First-principles data

Formula & Symmetry & Theory & E$_{g}$^dir − E$_{g}$ (DD-r2SCANH) [eV] \\
\hline
tetragonal Li$_{2}$HgSiTe$_{4}$ & I$\bar{4}$2m & DD-r²SCANH with spin-orbit coupling & 0.00 \\